Computed values

amorphous In-Zn mixed oxide with a molar In-to-Zn ratio of 5:1, O atom (bonded to 2 In and 2 Zn; 3.61 Å from the defect) at an O vacancy (charge +2; the missing O was bonded to 2 In and 1 Zn; nearest metals Zn at 2.3 Å, In at 2.5 Å, In at 2.9 Å, Zn at 3.2 Å and In at 3.2 Å) / DFT (r2SCAN) (remark: not checked against measurements; a learned potential made the glass; without the cell's charged background, about 0.2 eV higher per unit of positive charge; with the core hole its sign may differ) / O 1s binding energy shift without final-state effects, relative to the O average in the defect-free film 0.33 eV / ΔEB(O 1s, initial state) with respect to the same site in the defect-free cell 0.23 eV
hydroxylated α-cristobalite SiO2(101) (4.9 OH/nm², single silanols), etch step (*CH2)2(*O)SiF + H2O(g) → (*CH2)2SiF(OH) + *OH (H2O breaking the Si-O back bond; CH2 in place of two of the site's O neighbours), supercell cross-section 1.63 nm² / r²SCAN+rVV10 (remark: charges from the smooth valence density) / Bader charge of the reacting Si atom at the transition state 3.01 e / Bader charge of the reacting H atom at the transition state 0.66 e